DFT results

When TiGe (Pnma) is measured, the resistivity is 152.2 μΩ cm (298 K). titanium germanide (TiGe) (Cmcm) was studied in GGA-PBEsol, where its bulk resistivity at room temperature equals 31 μΩ cm.

lanthanum aluminum silicide (La$_{2}$Al$_{3}$Si) (Pmm2) was studied in GGA-PBEsol, where its bulk resistivity at room temperature equals 44 μΩ cm.

Within r²SCAN, NbWCN (Pm) (remark: doubtful) is found to have a bulk resistivity at room temperature of 33 μΩ cm.

Within GGA-PBEsol, lanthanum ruthenium phosphide (La$_{2}$RuP) (Amm2) (remark: doubtful) is found to have a bulk resistivity at room temperature of 145 μΩ cm.

Within r²SCAN, ThCr2Si2-type ScCo$_{2}$Si$_{2}$ is found to have a bulk resistivity at room temperature of 14 μΩ cm.

strontium silver silicide (Sr$_{2}$AgSi) (Amm2) was studied in r²SCAN, where its bulk resistivity at room temperature equals 57 μΩ cm.

Experimentally, NbO (NaCl type, Pm-3m) at ambient pressure has a resistivity of 13 μΩ cm (300 K). Within GGA-PBEsol, NbO (niobium monoxide) (Pm$\bar{3}$m) (at p = 10 GPa) is found to have a bulk resistivity at room temperature of 13 μΩ cm.

Within r²SCAN, LaZn$_{3}$Al intermetallic (I4mm) is found to have a bulk resistivity at room temperature of 18 μΩ cm.

Within GGA-PBEsol, TiRuRhMg intermetallic (F$\bar{4}$3m) (at the lattice parameters of TiRuRhIn) is found to have a bulk resistivity at room temperature of 14 μΩ cm.

Within r²SCAN, TaVSn intermetallic (Imma) (at the lattice parameters of TaVAl) is found to have a bulk resistivity at room temperature of 50 μΩ cm.

AgLaPt intermetallic (P4/nmm) was studied in GGA-PBEsol, where its bulk resistivity at room temperature equals 17 μΩ cm.

Ti$_{2}$CuNi$_{3}$Al$_{2}$ intermetallic (P$\bar{4}$m2) was studied in r²SCAN, where its bulk resistivity at room temperature equals 43 μΩ cm.

hexagonal Ta2WNbP4 (P-6m2) was studied in r²SCAN, where its bulk resistivity at room temperature equals 25 μΩ cm.

AgCuAl$_{2}$ intermetallic (Pmm2) (at the lattice parameters of AgCuZn$_{2}$) was studied in r²SCAN, where its bulk resistivity at room temperature equals 9 μΩ cm.

nickel indium tin antimonide (Ni$_{2}$In$_{2}$SnSb) (P$\bar{4}$m2) was studied in r²SCAN, where its bulk resistivity at room temperature equals 16 μΩ cm.

titanium tungsten nitride (TiW$_{2}$N$_{3}$) (R32) was studied in r²SCAN, where its bulk resistivity at room temperature equals 26 μΩ cm.

CaAlSi (Cmcm) was studied in r²SCAN, where its bulk resistivity at room temperature equals 23 μΩ cm.

TaNiCuZn intermetallic (F$\bar{4}$3m) was studied in r²SCAN, where its bulk resistivity at room temperature equals 33 μΩ cm.

As measured, Ag3Al (P4332) has a resistivity of 36.4 μΩ cm (298 K). Ag$_{3}$Al intermetallic (R$\bar{3}$m) was studied in r²SCAN, where its bulk resistivity at room temperature equals 5 μΩ cm.

HfNb2WP4 (Pmm2) was studied in GGA-PBEsol (remark: doubtful), where its bulk resistivity at room temperature equals 57 μΩ cm.

calcium cobalt ruthenium germanide (CaCoRuGe$_{2}$) (I$\bar{4}$m2) was studied in r²SCAN, where its bulk resistivity at room temperature equals 28 μΩ cm.

Within r²SCAN, LaCu$_{2}$Ag$_{3}$ intermetallic (P6/mmm) (remark: doubtful) is found to have a bulk resistivity at room temperature of 30 μΩ cm.

Within GGA-PBEsol, TaIr2 (Cmcm) is found to have a bulk resistivity at room temperature of 35 μΩ cm.

TiMoZn$_{4}$ intermetallic (F$\bar{4}$3m) was studied in r²SCAN, where its bulk resistivity at room temperature equals 45 μΩ cm.

Lu$_{3}$Ag$_{2}$Al intermetallic (P$\bar{3}$m1) (at the lattice parameters of Y$_{3}$Ag$_{2}$Al) was studied in GGA-PBEsol, where its bulk resistivity at room temperature equals 47 μΩ cm.

Within r²SCAN, Ta$_{2}$Mo$_{3}$Ni intermetallic (R$\bar{3}$m) (at the lattice parameters of Ta$_{2}$V$_{3}$Ni) is found to have a bulk resistivity at room temperature of 51 μΩ cm.

Within r²SCAN, Ca$_{2}$Pd$_{3}$Ag intermetallic (R$\bar{3}$m) is found to have a bulk resistivity at room temperature of 10 μΩ cm.

BaSr intermetallic (Pm$\bar{3}$m) was studied in GGA-PBEsol, where its bulk resistivity at room temperature equals 30 μΩ cm.

Mg2ScAu (P4mm) was studied in GGA-PBEsol, where its bulk resistivity at room temperature equals 18 μΩ cm.

magnesium copper boride (Mg$_{2}$Cu$_{6}$B) (Fm$\bar{3}$m) was studied in GGA-PBEsol, where its bulk resistivity at room temperature equals 23 μΩ cm.

Within GGA-PBEsol, MgTaCu$_{2}$ intermetallic (P4/mmm) is found to have a bulk resistivity at room temperature of 16 μΩ cm.

MoNiGa (Imma) was studied in r²SCAN, where its bulk resistivity at room temperature equals 32 μΩ cm.